DFT results

We ran HSE on the (110) surface of Ca4FeO5 in I4/m (10.4 Å film) and found that its net magnetization is 0.40 μ_B/atom.

We ran r²SCAN on Ga substituting for Pd in PdSe2 in Pa-3 (1 in 8) and found that its a-axis lattice constant is 6.262 Å, its average distance from the impurity site to the 6 nearest atoms is 2.678 Å and its change in cell volume per atom is 1.195 %.